First-principles data

With rVV10, we obtain for SnPS3 in R-3 ([11-20] axis strained uniaxially by -3%) an E_strained − E_unstrained of 0.541 meV atom⁻¹ and a uniaxial stress (+ tensile, − compressive) of -0.257 GPa.